Simulation summary

Formula, Case, Method, Remark, "Eb(N) at constant q = 0 (vs. free N atom, Eb > 0 means bound) [eV]"
O vacancy with added N near the interface of amorphous Al2O3 on monolayer MoS2, "1.5 Å deep in a-Al2O3, measured from interface 1", r2SCAN+rVV10, one site in one model; not checked against measurements, 5.99